## SiH₂OH(ads) on hex. MoSi₂(10-11) (Si-term.)
RPBE//rev-vdW-DF2 results
remark: the same calculation in rev-vdW-DF2 missed its lab check; the surface itself rearranges; some starts fell apart, so it may be short-lived
formation energy (against H2O(g), SiH4(g) and H2(g)): -0.91 eV

## surface reaction Si₂H₆(ads) → SiH₃SiH₂(ads) + H(ads) on Ni/Si-terminated NiSi(111) with 2.6 Si adatoms per nm², surface cell area 1.16 nm²
rev-vdW-DF2 results
remark: this method missed its lab check on clean surfaces' barriers
activation barrier from the adsorbed reactant: 0.24 eV
reverse activation barrier from the separately adsorbed products: 1.02 eV
energy of the transition state relative to the gas-phase reactant: -0.15 eV

## Zn-doped Σ3 (111)[1-10] symmetric tilt grain boundary of fcc Cu, area per solute atom of 0.66 nm²
RPBE results
remark: the same calculation in r2SCAN missed its lab check
segregation energy from a substitutional site in bulk Cu (negative if bound) (most stable site): 0.00 eV

## α-cristobalite SiO2(101) with 4.9 single silanols per nm², N atom (in C6H19N3Sb; bonded to 2 C and Sb; accepting an H bond from O) of reacted Sb(NMe2)3 (turned into C6H19N3Sb (with H from the slab, on O)), coverage 0.61 per nm²
PBEsol ΔSCF on r2SCAN+rVV10 geometries results
remark: its lab check passed, but had no case like this; other products may be lower; less sure, as electrons probably drifted into a level that the hole pulls down
core-level N 1s binding energy (from the vacuum level of the adsorbate-free surface, calibrated to one measured line): 404.27 eV

## O-vacancy defect in a-In-Ga-Zn-O of metal composition In:Ga:Zn = 3:1:1 (atomic), sample #8 (168 atoms), Fermi level at the CBM, relative to ½O₂
DD-PBE0 results
remark: a learned potential made the glass; not checked against measurements
lowest formation energy plus long-range migration barrier (charge +2): 3.41 eV

## polar o-HfO₂ with 3.12% of the cations replaced by Mg and 1.56% of the O sites left vacant as compensation, 0% biaxially strained (001) film, disorder represented by a single Hf₃₁MgO₆₃ SQS, concerted polarization flip via Pbcm as the oxygens pass between cations from one side of their plane to the other
DFT-LDA results
remark: not checked against measurements
switching barrier: 161.1 meV per formula unit
energy of the reversed state relative to the start, with the dopants left in place: -0.1 meV per formula unit
spontaneous polarization (half the charge switched along c): 66.3 μC/cm²

## free pair of neutral cobalt and nickel atoms, lowest-energy state found, zero impact parameter, as a function of c.m. collision energy
scalar-relativistic MP2 results
remark: not checked against measurements; less sure, as one determinant describes the pair poorly
distance of closest approach (at 1 eV): 1.586 Å
distance of closest approach (at 3 eV): 1.502 Å
distance of closest approach (at 100 eV): 0.929 Å

## orthorhombic HfO₂ (Pca2₁), Ti_Hf, spin state with total moment 2 μB for defect charge +2 and 1 μB for defect charge +1
HISS results
remark: the same atoms are lower as another defect; such barriers missed their lab check, and real ones can be far lower
classical capture barrier from the configuration-coordinate curves (hole capture at charge +1): 0.05 eV
Marcus capture barrier (hole capture at charge +1): 0.05 eV

## reaction Ni(iPr-amd)2* → Ni(CH3CH(CH3)NC(CH3)NC(CH3)CH3)(iPr-amd)* + H* on Al/Ni-terminated NiAl(110), iPr-amd: N,N'-diisopropylacetamidinate
harmonic transition-state theory on RPBE//rev-vdW-DF2 results
log10 of the backward rate constant in s⁻¹ (300 °C, per site at unit coverages): 4.7
log10 of the reaction probability per collision from the gas (300 °C): -26.1

## bare (100) face of TiN, reaction aniline → C6H6N* + H* (by C-H scission, on the surface's metal atoms), lateral cell area 1.16 nm², under 10 Pa of gas
transition-state theory on rev-vdW-DF2//r2SCAN+rVV10 results
remark: this method missed its lab check on sticking probabilities; assumes that the H is carried off
log10 of the net rate per site in s⁻¹, ignoring competing reactions (150 °C): -4.9
log10 of the net rate per site in s⁻¹, ignoring competing reactions (250 °C): -4.1
log10 of the net rate per site in s⁻¹, ignoring competing reactions (350 °C): -3.5
log10 of the net rate per site in s⁻¹, ignoring competing reactions (450 °C): -3.1

## H interstitial near where pseudomorphic Al₀.₂₅Ga₀.₇₅N meets the (0001) face of GaN, 5.0 Å into the Al0.25Ga0.75N from interface 1, the Ga face, (0001), of GaN against Al0.25Ga0.75N, bonded to 1 Ga + 1 N at charge +1, bonded to 1 Al + 2 Ga at charge -1
HSE06 hybrid DFT results
remark: one site in one model; one charge is only metastable; this method missed its lab check
transition level above valence band of GaN (+1/0): 3.68 eV
transition level below conduction band of GaN (+1/0): -0.47 eV
transition level above valence band of Al0.25Ga0.75N (+1/0): 3.85 eV
transition level below conduction band of Al0.25Ga0.75N (+1/0): -0.13 eV

## decomposition of chemisorbed or physisorbed Si₃H₈ to surface-bound SiH₃SiHSiH₃ and H on Co/Si-terminated CoSi(100)
RPBE//rev-vdW-DF2 results
remark: not checked against measurements; an adsorbate has partly split
reaction energy (each species adsorbed separately): -0.38 eV

## vacancy-compensated Nd-doped HfO₂ (monoclinic, P21/c) with 18.8% Nd on cation sites and 4.69% vacancies on O sites, fully relaxed Hf₂₆Nd₆O₆₁ supercell, one special quasi-random structure
r2SCAN+rVV10 results
remark: not checked against measurements; 4f levels left out
calculated band gap (counting any defect levels): 4.4 eV

## amorphous In2O3, In atom (bonded to 5 O; 3.10 Å from the defect) at interstitial H (charge +1; as a hydroxyl; nearest metals In at 2.6 Å, In at 2.6 Å, In at 2.7 Å, In at 3.1 Å and In at 3.3 Å)
r2SCAN meta-GGA results
remark: not checked against measurements; a learned potential made the glass; without the cell's charged background, about 0.2 eV higher per unit of positive charge; with the core hole its sign may differ
initial-state In 1s binding-energy shift (relative to its element's mean in the defect-free film): -0.18 eV
initial-state In 1s binding-energy shift (relative to the same atom without the defect): -0.05 eV

## bare Mo(110), reaction Si(nBu)(OH)3 → Si(nBu)(OH)2* + OH* (Si(nBu)(OH)3 = butyltrihydroxysilane), 1.12 nm² cell
optB88-vdW//r2SCAN+rVV10 results
remark: r2SCAN+rVV10 missed its lab check on barriers
activation barrier (from the adsorbed state): 0.16 eV
transition-state energy (relative to the separated reactants): -1.59 eV

## cluster of 4 Ni atoms on Co(0001), most stable configuration found, no reaction with the surface
r2SCAN+rVV10 results
remark: this method missed its lab check
binding energy per atom against isolated adatoms (positive if bound): 0.45 eV
energy to detach one atom as an isolated adatom: 0.56 eV
energy per atom relative to the bulk metal: 0.61 eV
binding energy per atom against free atoms (positive if bound): 4.24 eV
energy to split into adsorbed clusters of 2 and 2 atoms: 1.07 eV